When a sheet of skippenite (Bi2Se2Te) (R-3m) (2 layers) is calculated with PBE+D3(BJ), the E_vac − E_CBM is 4.78 eV. When YScAl4N6 (Pm) is calculated with PBE, the hole effective mass (harmonic mean over directions) is 0.435 m_0. When a Ge_Al center in chalcopyrite AgAlS2 (1 out of 8) is calculated with PBE (remark: doubtful: the moment doesn't fit the electron count, so bands are partly filled on this k-mesh), the net spin magnetisation per cell is 0.776 μ_B and the largest local magnetic moment (spin contribution) is 0.130 μ_B. We ran HSE06 on a slab cut parallel to the (11-20) plane of Ga2NAs (~7 Å thick, indexed on the ordered crystal's axes, outermost As replaced by P) and found that its IP is 5.48 eV. We ran PBEsol on Ba4Ge2Se4TeS3 (Pm, monoclinic) (remark: doubtful) and found that its conduction-band effective mass is 0.39 m_0. When ZrTa2C3 (P-3m1, trigonal) is calculated with r²SCAN+SOC, the N(E) within ~0.4 eV of EF is 0.285 states/eV per atom. When a Co_Si[0] center (10-fold site) in CoAgSi4 (R-3m, rhombohedral) (simulation box of 24 atoms) is calculated with PBEsol, the N(E) within ~0.4 eV of EF is 0.427 states/eV per atom. When a (110) slab of zinc-blende GaN (F-43m, cubic) (9.7 Å thick) is calculated with PBE, the mean NN distance is 1.925 Å, the film thickness measured between the outermost atomic centers is 8.101 Å and the min. internuclear distance is 1.863 Å. When a (110) slab of B2 ScAg (Pm-3m, cubic) (7.2 Å thick) is calculated with r²SCAN+rVV10, the vacuum work function is 3.71 eV. We ran PBEsol on TiPdSi2 (Pmc21, orthorhombic) (remark: without LO-TO splitting) and found that its highest-frequency Γ mode without LO–TO splitting is 426 cm⁻¹. We ran PBEsol on a sheet of W4TeS7 and found that its formation energy from the elements is -0.69 eV atom⁻¹. We ran r²SCAN on Mn3CuAs2 (P4mm, tetragonal) and found that its N(E) within ~0.4 eV of EF is 0.403 states/eV per atom, its spin polarization ratio near the Fermi energy is 17.15 % and its largest local magnetic moment (spin contribution) is 3.714 μ_B. When NaInSi2O6 pyroxene is calculated with PBE, the static dielectric constant κ is 7.9. We ran PBEsol on O substituting for F (1-fold site) in TlAlF4 (P4/mmm) (6.25% O) and found that its a-axis lattice constant is 3.637 Å, its unit-cell parameter c is 6.317 Å, its mean dopant–nearest-neighbour distance is 1.878 Å and its ΔV_atom/V_atom is -0.887 %. When a (001) slab of W2MoSi6 (C222, orthorhombic) (6.6 Å thick) is calculated with HSE06, the vacuum work function is 4.34 eV. We ran r²SCAN on the (11-20) surface of V2CAs (P63/mmc) (6.1 Å film) and found that its surface formation energy is 2.31 J/m2. We ran PBEsol on a (001) slab of rock-salt LiBr (Fm-3m, cubic) (8.1 Å thick) and found that its IP is 6.57 eV. We ran PBE+D3(BJ) on a freestanding sheet of Al6Te2SSe3 (remark: doubtful) and found that its IP is 5.66 eV. When a Sn_Al center (site 3 of 4) in Al4Se3S (P3m1, trigonal) (1 out of 16) is calculated with PBE+D3 (remark: doubtful: it includes the strain energy of another functional's geometry), the energy of substitution is 1.64 eV. We ran PBEsol+D3(BJ) on a sheet of AlSe (C2/m) (1 layer) and found that its hole effective mass (harmonic mean over directions) is 0.748 m_0. We ran vdW-DF on a N_C center (site 1 of 2) in HfMoC (P31m, trigonal) (1 out of 9) (remark: doubtful: it includes the strain energy of another functional's geometry) and found that its energy of substitution is -1.40 eV. We ran r²SCAN+rVV10 on a (010) slab of C54 TiGe2 (Fddd, orthorhombic) (10.7 Å thick) and found that its N(E) within ~0.2 eV of EF is 0.464 states/eV per atom. When a (001) slab of PbSO3 (Pnma, orthorhombic) (13.5 Å thick) is calculated with LDA, the IP is 6.27 eV. When a (11-20) slab of Mg2AsI (R3m, rhombohedral) (8.8 Å thick) is calculated with PBE+D3(BJ), the E_vac − E_CBM is 3.83 eV.